| Crystal | System | Method | Remark | Migration energy at -2% biaxial strain in the (001) plane [eV] |
|---|---|---|---|---|
| sinoite (Si<sub>2</sub>N<sub>2</sub>O) | chromium interstitial migration, path: the lowest for long-range travel along one line, charge +2 | DFT-r2SCAN | a rival form or path lies close; the supercell may bias an open shell's anisotropy; it may have changed its form; not checked against measurements | 0.412 |